First-principles data

According to B2GP-PLYP-D3(BJ)//ωB97X-D3(BJ), the gas-phase dissociation GeH3Et → GeH3 + C2H5 (remark: not checked against measurements) has a bond dissociation energy at 0 K of 3.15 eV.
According to B2GP-PLYP-D3(BJ)//ωB97X-D3(BJ), the gas-phase dissociation GeCpCl3 → GeCpCl2 + Cl (remark: not checked against measurements) has a bond dissociation energy at 0 K of 3.94 eV.
At the B2GP-PLYP-D3(BJ)//ωB97X-D3(BJ) level, WF2(OH) → WF(OH) + F (gas phase) (remark: not checked against measurements; a ground state's spin is unsure) shows a bond dissociation energy at 0 K of 5.27 eV.
According to ωB97M-V//ωB97X-D3(BJ), the gas-phase dissociation InFI → InF + I (remark: not checked against measurements) has a bond dissociation energy at 0 K of 0.66 eV.
According to B2GP-PLYP-D3(BJ)//ωB97X-D3(BJ), the gas-phase dissociation TaCl2I → TaClI + Cl (remark: not checked against measurements; a ground state's spin is unsure) has a bond dissociation energy at 0 K of 4.82 eV.
At the r²SCAN-D4//ωB97X-D3(BJ) level, CH3F → CH3 + F (gas phase) (remark: not checked against measurements) shows a bond dissociation energy at 0 K of 4.52 eV.
At the B2GP-PLYP-D3(BJ)//ωB97X-D3(BJ) level, the gas-phase dissociation GeH2Ph → GeH2 + Ph (remark: not checked against measurements) shows a bond dissociation energy at 0 K of 2.75 eV.
At the PBE0-D3(BJ)//ωB97X-D3(BJ) level, the gas-phase dissociation HfCl2(OH) → HfCl2 + OH (remark: not checked against measurements) shows a bond dissociation energy at 0 K of 5.65 eV.
According to B2GP-PLYP-D3(BJ)//ωB97X-D3(BJ), BHBr2 → BBr2 + H (gas phase) (remark: not checked against measurements) has a bond dissociation energy at 0 K of 4.32 eV.
At the B2GP-PLYP-D3(BJ)//ωB97X-D3(BJ) level, the gas-phase dissociation GaO(OH) → Ga(OH) + O (remark: not checked against measurements) shows a bond dissociation energy at 0 K of 3.27 eV.
At the PBE0-D3(BJ)//ωB97X-D3(BJ) level, Si2H5(NiPr2) → SiH2(NiPr2) + SiH3 (gas phase) (parent molecule: (diisopropylamino)disilane) (remark: not checked against measurements) shows a bond dissociation energy at 0 K of 3.03 eV.
According to B2GP-PLYP-D3(BJ)//ωB97X-D3(BJ), the gas-phase dissociation SnH2(NMe3) → SnH(NMe3) + H (remark: not checked against measurements) has a bond dissociation energy at 0 K of 2.68 eV.
According to CCSD(T)//ωB97X-D3(BJ), the separation of gas-phase Al(OSiH3) into neutral Al and SiH3O fragments (remark: not checked against measurements) has a bond dissociation energy at 0 K of 5.99 eV.
At the PBE0-D3(BJ)//ωB97X-D3(BJ) level, the gas-phase dissociation SnMe3(NH2) → SnMe3 + NH2 (remark: not checked against measurements) shows a bond dissociation energy at 0 K of 3.18 eV.
According to ωB97M-V//ωB97X-D3(BJ), the gas-phase dissociation MoO(NH2)2 → Mo(NH2)2 + O (remark: not checked against measurements; a ground state's spin is unsure) has a bond dissociation energy at 0 K of 6.53 eV.
At the ωB97M-V//ωB97X-D3(BJ) level, SbCl5 → SbCl4 + Cl (gas phase) (remark: not checked against measurements) shows a bond dissociation energy at 0 K of 2.41 eV.
According to ωB97M-V//ωB97X-D3(BJ), the gas-phase dissociation SF5Cl → SF4Cl + F (remark: not checked against measurements) has a bond dissociation energy at 0 K of 3.93 eV.
According to r²SCAN-D4//ωB97X-D3(BJ), CF3CH2CF3 → CF3CH2 + CF3 (gas phase) (parent molecule: 1,1,1,3,3,3-hexafluoropropane) (remark: not checked against measurements) has a bond dissociation energy at 0 K of 3.81 eV.
At the CCSD(T)//ωB97X-D3(BJ) level, InCl(OH2) → InCl + H2O (gas phase) (remark: not checked against measurements) shows a bond dissociation energy at 0 K of 0.34 eV.
According to ωB97M-V//ωB97X-D3(BJ), the gas-phase dissociation Zn(tBu) → Zn + tBu (remark: not checked against measurements) has a bond dissociation energy at 0 K of 0.20 eV.
At the ωB97M-V//ωB97X-D3(BJ) level, the gas-phase dissociation V(NMe2)3 → V(NMe2)2 + NMe2 (remark: not checked against measurements) shows a bond dissociation energy at 0 K of 3.04 eV.
According to ωB97M-V//ωB97X-D3(BJ), the gas-phase dissociation RuEt → Ru + C2H5 (remark: not checked against measurements; a species has a lower, rearranged form; an atom's spin-orbit lowering may be too small) has a bond dissociation energy at 0 K of 2.15 eV.
According to ωB97M-V//ωB97X-D3(BJ), the gas-phase dissociation Mn(EtCp)2 → Mn(EtCp) + EtCp (remark: not checked against measurements; a ground state's spin is unsure) has a bond dissociation energy at 0 K of 3.14 eV.
At the CCSD(T)//ωB97X-D3(BJ) level, NbS2 → NbS + S (gas phase) (remark: not checked against measurements) shows a bond dissociation energy at 0 K of 5.07 eV.